Simulation summary

When Cs₆Ga₁₃Ge₁₃As₈ [F4̄3m] is calculated with r2SCAN, the cell volume per atom is 24.6 Å3/atom.